Computed values

a-InGaZnO4 (cooling rate 3 K/ps), O atom (bonded to 2 In and 1 Ga; 3.99 Å from the defect) at an O vacancy holding one H (charge -1; as H on metal; the missing O was bonded to 1 In, 1 Ga and 2 Zn; nearest metals Ga at 1.2 Å, Ga at 1.7 Å, Ga at 2.8 Å, Zn at 3.0 Å and In at 3.3 Å) | r2SCAN (remark: such values missed their lab check; a learned potential made the glass; it may ionize in a larger cell; metals trap two of the electrons, and in HSE06 such forms are almost never as stable as charge +1) | quadrupole coupling C_Q of ¹⁷O 4.74 MHz | field-gradient asymmetry η 0.05